We ran sX-LDA on WPt [Pmma] and found that its calculated band gap is 0.0 eV.
We ran MACE-MPA-0+D3(BJ) (machine-learned potential) on YPSe4 [P-1] (at 1 GPa) (remark: without LO-TO splitting) and found that its highest zone-center phonon is 430 cm⁻¹.
When ordered Cd0.75Hg0.25S0.5Se0.5 [R3m] (+3% biaxial strain in the (10-10) plane) is calculated with Stillinger-Weber (force field), the volume is 27 Å³ per atom.
When ZnPbP2 [I-42d] (+3% biaxial strain in the (001) plane, other dimensions held) is calculated with r2SCAN+rVV10, the energy relative to the unstrained cell is 18.30 meV/atom and the mean in-plane stress, positive in tension is 3.870 GPa.
When AgNaSn2I6 [R3] is calculated with SevenNet-0 (machine-learned potential) (remark: without LO-TO splitting), the highest zone-center phonon is 116 cm⁻¹.
When MnCo2 [Fd-3m] is calculated with PBEsol+SOC, the magnetic moment is 2.3 μB per atom.
When Lu2Rh3Ge [R-3m] is calculated with optB88-vdW, the volume is 17 Å³ per atom.
We ran HSEsol on ordered Ba0.5Ca0.5BiO2I [Amm2] (+3% biaxial strain in the (001) plane) and found that its calculated band gap is 3.6 eV.
When BaCuGa2 [R-3m] is calculated with revTPSS, the density of states within about 0.2 eV of the Fermi level is 0.741 states/eV per atom and the mean Fermi velocity is 4.617 10⁵ m/s.
When GaAl5P6 [P-4m2] (at 2 GPa) is calculated with GFN1-xTB (tight binding), the volume is 21 Å³ per atom.
When Ta2O5 (phase not stated) is measured, the band gap is 4.0 eV (n-type). We ran HSE on tantalum pentoxide [Cmmm] (+0.8% biaxial strain in the (010) plane) and found that its calculated band gap is 3.6 eV.
We ran PBEsol+U on Ca4ZnO5 [I4] (+5.4% shear strain between [001] and [110]) and found that its calculated band gap is 3.2 eV.
When indium monoselenide [C2/m] (-0.75% biaxial strain in the (100) plane) is calculated with r2SCAN+D3(BJ) (remark: doubtful: it relaxed to a cell whose proportions differ from the given one's by over 8%), the volume is 27 Å³ per atom.
We ran rigid-ion Morse (force field) on MgZnO2 [R3m] (+2% biaxial strain in the (0001) plane) and found that its energy relative to the unstrained cell is 6.745 meV/atom and its mean in-plane stress, positive in tension is 4.467 GPa.
We ran PBEsol+SOC on nickel carbodiimide [R-3m] and found that its magnetic moment is 0.0 μB per atom.
When CaGeTe2 [R-3m] is calculated with DFT-LDA, the volume is 28 Å³ per atom.
Experiment gives Ba2SnS4 (α, monoclinic, P21/c) a density of 4.24 g/cm³ (calculated from lattice parameters, X-ray). We ran HSE on Ba2SnS4 [Ama2] and found that its density is 4.021 g/cm³, its mean distance to the nearest neighbour is 2.581 Å, its lattice constant a is 10.40 Å, its lattice constant b is 10.90 Å, its lattice constant c is 7.605 Å and its mean distance from Ba to its 7 nearest neighbours is 3.295 Å.
When Ni2SnPbO6 [R3] is calculated with HSE, the highest zone-centre vibration of the computed cell is 629.8 cm⁻¹ and the largest spin moment on one atom is 1.754 μB.
We ran PET-MAD-S 1.6 (machine-learned potential) on strontium telluride [P6_3/mmc] and found that its volume is 38 Å³ per atom.
We ran HSE on ordered Hf0.5Ti0.5Zn [Fm-3m] and found that its density of states within about 0.2 eV of the Fermi level is 0.271 states/eV per atom and its mean Fermi velocity is 3.522 10⁵ m/s.
We ran PET-OMAD-S+D3(BJ) (machine-learned potential) on LiICl2 [P6_3/mmc] (remark: doubtful: the cell is unstable against strain in DFT) and found that its shear modulus (Hill average) is 6.89 GPa, its Young's modulus (Hill average) is 19.02 GPa, its elastic constant C11 is 29.48 GPa, its elastic constant C12 is 15.21 GPa, its elastic constant C13 is 16.57 GPa and its elastic constant C33 is 120.8 GPa.
We ran r²SCAN on Ag2SnSb2 [R-3m] and found that its density of states within about 0.2 eV of the Fermi level is 0.468 states/eV per atom.
When AgAuO2 [Pmmm] is calculated with HSE (remark: doubtful: it includes the strain energy of another functional's geometry), the formation energy is 0.0 eV per atom.
When TiNiGa [P-62m] is calculated with r²SCAN, the density of states within about 0.2 eV of the Fermi level is 0.550 states/eV per atom.
We ran PET-OMat-S (machine-learned potential) on ZnN6 [C2] (remark: without LO-TO splitting) and found that its highest zone-center phonon is 2314 cm⁻¹.
We ran r²SCAN on Cd2Mg4S3Se3 [P3m1] and found that its lowest optical phonon at the zone centre (negative if imaginary) is 26.43 cm⁻¹.
We ran HSE06+D3 on ZnAsS3 [C2/m] (+0.5% biaxial strain in the (001) plane) and found that its calculated smallest direct gap is 2.908 eV, its energy relative to the unstrained cell is 0.328 meV/atom and its mean in-plane stress, positive in tension is 0.702 GPa.
When Ta4GeSi7 [P4mm] is calculated with HSE, the calculated band gap is 0.0 eV.
Experiment gives unstrained NbRuSi (TiFeSi type, oI36, Ima2) a band gap of 0 eV (a metal, no gap). We ran r²SCAN on NbRuSi [P-6m2] (+2% biaxial strain in the (10-10) plane) and found that its calculated band gap is 0.0 eV.
When ZrCu2Ge [Fm-3m] is calculated with HSE, the calculated band gap is 0.0 eV.
Measurements on ZrSSe (P-3m1) find a band gap of 1.46 eV (single crystal, n-type, approximate). We ran r2SCAN+rVV10 on ZrSSe [P6_3mc] and found that its calculated band gap is 1.0 eV.
When GaBAs2 [R3m] (+0.5% biaxial strain in the (10-10) plane) is calculated with DFT-LDA, the calculated band gap is 0.3 eV.